Q: What does LAK give for Ag3In (P-3m1) (-2.4% biaxial strain in the (0001) plane) (remark: doubtful)?
A: The electronic density of states near the Fermi level (within about 0.2 eV) is 0.269 states/eV per atom and the mean carrier speed at the Fermi energy is 12.47 10⁵ m/s.

Q: What does DFT (PBE) give for AlTlAs2 (P4/mmm, no. 123) (at 1.5 GPa) (remark: doubtful)?
A: The electronic density of states near the Fermi level (within about 0.2 eV) is 0.375 states/eV per atom.

Task: estimate the DFT (PBEsol) result for Ni6PtFe (P4/mmm, no. 123) (-1% isotropic strain within the (110) plane).
Answer: electronic density of states near the Fermi level (within about 0.2 eV) 1.243 states/eV per atom, spin polarisation in the vicinity of the Fermi level -59.66 %, maximum local spin moment 2.789 Bohr magnetons, E_strain 3.250 meV atom⁻¹ and avg. in-plane stress (+ = tension) -4.527 GPa

Q: What does DFT (LDA) give for PbSn2Si5 (P-42m, no. 111)?
A: The electronic density of states near the Fermi level (within about 0.2 eV) is 0.023 states/eV per atom, the polycrystalline Poisson's ratio ν (Hill average) is 0.235, the polycrystalline P-wave velocity is 5.114 km s⁻¹, the aggregate shear-wave velocity V_S is 3.009 km s⁻¹ and the Debye temperature (elastic) is 341.9 K.